First-principles data

Within PBEsol, C1 N2 Pb1 Ti2 (P3m1) (at the lattice parameters of Ti2SnCN2) (remark: doubtful) is found to have an electronic DOS in a window of about ±0.2 eV centered on the Fermi energy of 0.126 states/eV per atom.
Pt4 Ru1 (I4/mmm) (+1.5% biaxial strain in (001), no Poisson relaxation) was studied in PBE (remark: doubtful), where its electronic DOS in a window of about ±0.2 eV centered on the Fermi energy equals 1.326 states/eV per atom and its energy relative to the unstrained structure equals 11.84 meV per atom.